crystal  symmetry  case  method  remark  result
La₄BBrCl₄  C2/m  (100)-oriented surface, 8.6 Å film  r2SCAN  -  work function 2.76 eV
dugganite-type Pb₃Mn₃P₂TeO₁₄  -  Si_{P}, 1 in 4  PBEsol+DMFT  not the ground state  largest lasting moment of a d shell in the paramagnet 4.843 μB; largest instantaneous moment of a d shell 4.859 μB
Ba₃WO₆  C2/m  (010)-oriented surface, 9.1 Å film  HSE12  doubtful: it includes the strain energy of another functional's geometry  surface energy 0.87 J/m2
cubic CeO₂  -  Pr_{Ce}, 1 in 16  BEEF-vdW  -  net spin moment of the cell 1 μB; largest spin moment on one atom 1.138 μB
ScCoP  Pnma  (010) surface, 3.7 Å film  r2SCAN+rVV10  -  surface energy 2.23 J/m2
IrPdPtAgO6  R3  -  LDA  doubtful: it includes the strain energy of another functional's geometry  formation energy -0.67 eV/atom
Nb₉SeS₈  R3m  far pair  SCAN+rVV10  -  density of states within about 0.4 eV of the Fermi level 0.592 states/eV per atom
ZrVI₆  P-31m  Arᵢ (q = 0), 24-atom cell, from the pure elements  rVV10  not the ground state  formation energy 1.48 eV